Simulation summary

cobalt metal (Co) (space group P63/mmc) (stretched equally in all directions within (10-10), thickness unconstrained) was studied in GGA-PBEsol, where its M per 2-atom cell at ε_biax = 0% equals 3.14 μB, its M per 2-atom cell at ε_biax = 0.8% equals 3.16 μB, its M per 2-atom cell at ε_biax = 2% equals 3.19 μB, its M per 2-atom cell at ε_biax = 4% equals 3.25 μB and its M per 2-atom cell at ε_biax = 6% equals 3.31 μB.